Computed values

Formula & Space group & System & Functional & Remark & Result \\
\hline
isolated Hf atom on a suspended pristine InSe monolayer & - & where it lands & r²SCAN+rVV10 & the atom pulls one of the sheet's from its place & Q_B(Hf) 1.60 e; site-projected moment of Hf (Hirshfeld scheme) 0.00 μB; net spin magnetization 0 μB; shortest Hf-Se distance 2.41 Å; shortest Hf-In distance 2.85 Å \\
Ru & P63/mmc & solute Sn on the (0001) surface, unreconstructed, with the A step (close-packed, with a square microfacet), on the vicinal (01-19) surface with terraces 10.5 Å wide on average, between A and B steps in turn, one Sn per 8.1 Å of step, with Sn as an adatom on the terrace, in an hcp hollow & GGA-PBEsol & - & perpendicular distance d_⊥ above the bulk-terminated terrace 2.10 Å; minimum Sn-Ru distance 2.68 Å \\
AP-stacked bilayer PtSe₂ along the sliding path from AbC AcB to AbC BaC & - & at +2% biaxial strain, sites lettered from the bottom, anions in capitals & r²SCAN+rVV10 & not checked against measurements & interlayer shear strength 541 MPa; single-layer 2D elastic constant C11 76.8 N/m; single-layer 2D elastic constant C12 17.3 N/m \\
GaN(101̄0) with each topmost Ga capped by one OH and each topmost N by one H & - & etch step *Ga + *OH + HCl(g) → *Ga-Cl + H2O(g) (HCl turning OH into H2O), 0.99 nm² cell & r²SCAN+rVV10 & the saddle covers only a later part of the step & Ga-Cl distance at the transition state (a bond that the reaction forms) 2.37 Å; O-H distance at the transition state (a bond that the reaction forms) 0.97 Å; scissile Cl–H bond length in the transition structure 2.22 Å; scissile O–Ga bond length in the transition structure 2.49 Å \\
amorphous In-Ga-Zn oxide (In:Ga:Zn = 1:3:6) & - & O atom (bonded to 1 In, 1 Ga and 2 Zn; 2.99 Å from the defect) at an O vacancy holding one H (charge +1; as H on metal; the missing O was bonded to 1 In, 1 Ga and 2 Zn; nearest metals Ga at 1.9 Å, Zn at 2.0 Å, Zn at 2.4 Å, In at 2.8 Å and Zn at 3.6 Å) & r²SCAN & not checked against measurements; a learned potential made the glass; without the cell's charged background, about 0.2 eV higher per unit of positive charge; with the core hole its sign may differ & initial-state contribution to the O 1s binding energy shift from the average over O atoms in the defect-free film 0.63 eV; initial-state oxygen 1s core-electron binding energy minus that of the same atom without the defect 0.11 eV \\
c-BAs & - & nickel interstitial, neutral & HSE06 (partly with r²SCAN force constants) + T-matrix and Boltzmann transport & the same calculation in r2SCAN missed its lab check & defect density required to reduce the lattice thermal conductivity by 10% at 300 K 1.2e+18 cm⁻³; defect density required to reduce the lattice thermal conductivity by 50% at 300 K 1.2e+19 cm⁻³ \\
reaction NiCl₂* + SiCl₃* → NiCl* + SiCl₄* on the Ni/Si-terminated NiSi(111) surface & - & - & harmonic transition-state theory on r²SCAN+rVV10//rev-vdW-DF2 & the same calculation in rev-vdW-DF2 missed its lab check on barriers; further bonds break past the saddle & log10 of the reverse rate constant in s⁻¹ at 300 °C, per site at unit coverages 13.1 \\
clean Mo(110) surface & - & reaction Hf(NMe2)4 → Hf(NMe2)3* + NMe2* (Hf(NMe2)4 = tetrakis(dimethylamido)hafnium) at a full inhibitor layer of acetic acid (bound by AcOH → C2H3O* + O* + ½ H2; 3.9 per nm²), 1.54 nm² cell & r²SCAN+rVV10 & an unconfirmed saddle & reacting Hf···N separation at the transition state 2.55 Å; reacting N···Mo separation at the transition state 2.29 Å \\
CH₃O(ads) → HCHO(ads) + H(ads) on TiN(100) with mixed N/Ti termination & - & - & harmonic transition-state theory on r²SCAN+rVV10//rev-vdW-DF2 & the same calculation in rev-vdW-DF2 missed its lab check on barriers & decadic logarithm of the forward rate coefficient in s⁻¹ at 200 °C -5.7; decadic logarithm of the forward rate coefficient in s⁻¹ at 300 °C -2.8; decadic logarithm of the forward rate coefficient in s⁻¹ at 400 °C -0.7; log10 of the reverse rate constant in s⁻¹ at 300 °C, per site at unit coverages 7.1 \\
the gas-phase ligand exchange NbH3Cp2 + Al(CH3)3 → NbH2(CH3)Cp2 + AlH(CH3)2 & - & - & ωB97M-V//ωB97X-D3(BJ) & not checked against measurements & reaction enthalpy ΔH_r (298 K) 74.8 kJ mol⁻¹; Gibbs free energy of reaction at 100 °C and 1 bar 76.3 kJ mol⁻¹; Gibbs free energy of reaction at 200 °C and 1 bar 76.4 kJ mol⁻¹; Gibbs free energy of reaction at 300 °C and 1 bar 76.3 kJ mol⁻¹; Gibbs free energy of reaction at 400 °C and 1 bar 76.2 kJ mol⁻¹ \\
reaction Rh(CH2CHCHCH2)(Cp)* → Rh(CH2CHCCH2)(Cp)* + H* on Rh(211) & - & - & RPBE//rev-vdW-DF2 & this method puts whole depositions too far uphill & reaction energy with each species adsorbed separately -0.70 eV \\
OAc⁻ formation via the gas-phase ion-pair process Pt(OAc) + e → OAc⁻ + Pt⁺ + e & - & - & PBE0-D3(BJ)//ωB97X-D3(BJ) & not checked against measurements; includes a large, rough spin-orbit shift & thermochemical threshold E_th(0 K) 8.81 eV \\
antipolar orthorhombic (Pbca) ZrO2 with Mo on 12.5% of the cation sites and compensating vacancies on 6.25% of the cation sites & - & stress-free, one quasi-random Zr26Mo4O64 cell & HSE06 on r²SCAN+rVV10 geometries & not checked against measurements & computed band gap E_g (counting any defect levels) 3.02 eV \\
bare W(110) & - & reaction HfCp(NMe2)3 → C11H22HfN3* + H* (by C-H scission; HfCp(NMe2)3 = (cyclopentadienyl)tris(dimethylamido)hafnium) at a full inhibitor layer of acetylacetone (enol) (bound by Hacac → C5H7O2* + ½ H2; 2.7 per nm²), less one molecule per cell,, 1.48 nm² cell & r²SCAN+rVV10 & not checked against measurements & TS energy relative to separated reactants -1.02 eV; ΔE‡ (from the adsorbed state) 1.19 eV; TS energy on the inhibited surface relative to that on the uninhibited surface, each at its best site 2.19 eV; energy change of reaction from isolated reactants to adsorbed products -2.13 eV \\
gas-phase dissociative ionization e⁻ + SiMe2(NEtMe) → SiMe2 + NEtMe⁺ (rearranged) + 2 e⁻ & - & - & ωB97M-V//ωB97X-D3(BJ) & not checked against measurements & thermochemical threshold E_th(0 K) 7.93 eV \\
N-vacancy defect near the interface between Si₄O₅N₂ and Si(001) & - & 2.1 Å into the amorphous Si4O5N2 from interface 1, at a site bonded to 3 Si, Fermi level at the VBM of Si, against N2 molecules & HISS & one site in one model; includes a wider rearrangement of the stack; not converged with the cell's size; not checked against measurements & E_f (q = -1) 5.30 eV \\
amorphous phase of InGaZnO₄ & - & one H2O molecule, at one cell's bottleneck, centred 1.65 Å from the nearest atom of the undisturbed glass, closest contact H to O 1.35 Å, at the transition state & r²SCAN+rVV10 & a learned potential made the glass; bonds of the glass change; for the intact gas, which may also react with the glass; the gas reacts beyond the saddle & net Bader charge on the molecule -0.05 e; longest molecular bond length 1.064 Å; largest atomic displacement u_max (glass atoms only) 0.94 Å; E_strain (glass) 2.07 eV \\
ZrO2 & Pca21 & B on Zr's site & DD-RSH-CAM & this method missed its lab check & (2+/+) level relative to the valence band maximum 1.69 eV; (2+/+) level's depth below the conduction band minimum 4.78 eV; (+/-) level relative to the valence band maximum 1.90 eV; (+/-) level's depth below the conduction band minimum 4.57 eV \\
clean (110) surface of RuAl & - & C atom (bonded to H and 2 C, and to Ru of the surface; one of 2 alike) of intact adsorbed thiophene, coverage 1.00 per nm² & r²SCAN on r²SCAN+rVV10 geometries & at best metastable, as a reacted form is lower & net Bader charge of the carbon atom in the ground state -0.07 e; final-state Bader charge of C, including the core-hole charge -1.18 e; adsorbate's uptake of Bader electrons in response to core ionisation (overstates the charge transfer) 0.89; spread of initial-state C 1s binding-energy shifts over like sites (maximum minus minimum) 0.13 eV \\
first transition state in the aqueous oxidation of the Si-Si bond of Si(SiH3)2(OH)-SiH3 (a cluster model of silicon) by H2O2 & - & 3 further explicit waters, etchant at 1 mol/L, multistep oxidation; at this point: Si-O forms and H transfer & B3LYP-D4/C-PCM & - & interatomic distance r(Si-Si) for the bond to the departing group 2.452 Å; unsigned wavenumber of the imaginary mode 256 1/cm; Si···O distance for the bond being formed 2.004 Å; angle between the forming bond and the leaving-group bond 174 ° \\
the gas-phase reaction Ti(NMe2)3(iPr-amd) → Ti(NMe2)3 + iPr-amd & - & iPr-amd: N,N'-diisopropylacetamidinato & a collision-limit estimate on r²SCAN-D4//PBE0-D3(BJ) & not checked against measurements & log10 k_∞ (s⁻¹), upper bound, 200 °C -19.3; log10 k_∞ (s⁻¹), upper bound, 300 °C -12.2; log10 k_∞ (s⁻¹), upper bound, 400 °C -7.2 \\
L12 HfRh₃ & - & - & RPBE + Boltzmann transport & the same calculation in r2SCAN missed its lab check & λ_mfp at 295 K, from ρλ/ρ_e-ph 5.56 nm; λ_e (current-weighted, T = 295 K) 6.89 nm \\
amorphous SiO₂ surface bearing 4.1 OH groups per nm² & - & reaction O-H* + O-AlCl2* → (O)2AlCl* + HCl (later ligand exchange; following O-H* + AlCl3 → O-AlCl2* + HCl; the grafted Al is bonded to one O and one OH of the surface), 1.45 nm² cell & ωB97M-V//r²SCAN+rVV10 with a CCSD(T) cluster correction & not checked against measurements; one patch of a glass that a learned potential made; other bonds change too & ΔE_rxn (separated products) 1.78 eV; energy of reaction to the adsorbed products (desorption not included) 1.06 eV; energy of desorption of the gaseous product 0.72 eV \\
gas-phase DEA reaction FeH₂(CO) + e⁻ → FeH(CO) + H⁻ & - & - & ωB97M-V//ωB97X-D3(BJ) & not checked against measurements; a ground state's spin is unsure & thermochemical threshold E_th(0 K) 1.20 eV \\